DFT results

With r2SCAN meta-GGA, we obtain for a Ga atom (bonded to 5 O; 3.36 Å from the defect) at interstitial H (charge -1; as H on metal; nearest metals Ga at 1.5 Å, Zn at 2.5 Å, In at 2.6 Å, Zn at 2.9 Å and In at 3.3 Å) in melt-quenched amorphous InGaZnO4 (quench rate 270 K/ps) (remark: such values missed their lab check; a learned potential made the glass; usually not the lowest form at this charge) a ⁷¹Ga quadrupolar coupling constant C_Q of 11.4 MHz and an asymmetry parameter η of the electric field gradient tensor of 0.85.